crystal, symmetry, theory, remark, result
InGa3Al4P8, R3m, r²SCAN, -, orientationally averaged effective hole mass (harmonic average) 0.404 m0; shear modulus (VRH average) 50.48 GPa; VRH Young's modulus 126.6 GPa; elastic stiffness constant C11 162.0 GPa; elastic stiffness constant C12 51.98 GPa
KNa2TlBr3Cl, Pm, r²SCAN, -, orientationally averaged effective hole mass (harmonic average) 1.530 m0; ω_max(Γ) of the simulation cell 173.1 cm⁻¹; energy relative to the composition-weighted average of KNa2TlCl4 and KNa2TlBr4 in their P2/m forms 4.082 meV atom⁻¹
ordered Mg0.4Cd0.2Hg0.2Zn0.2S, Cm, r2SCAN+D3(BJ)-ATM, doubtful, orientationally averaged effective hole mass (harmonic average) 0.546 m0
SbAsO4, I41/a, LDA, -, orientationally averaged effective hole mass (harmonic average) 0.953 m0
mercury indium selenide HgInSe, P-6m2, TPSS, doubtful: the gap is so narrow that the bands may be inverted, orientationally averaged effective hole mass (harmonic average) 0.285 m0
ordered In0.25Al0.75As0.25Sb0.75, R3m, PBEsol, -, orientationally averaged effective hole mass (harmonic average) 0.153 m0; shear modulus (VRH average) 28.18 GPa; VRH Young's modulus 72.07 GPa; elastic stiffness constant C11 97.17 GPa; elastic stiffness constant C12 35.31 GPa
Hf2ZrS2Se4, P3m1, LDA, -, orientationally averaged effective hole mass (harmonic average) 0.248 m0
AuCuAl2O4, P-6m2, LAK, -, orientationally averaged effective hole mass (harmonic average) 0.618 m0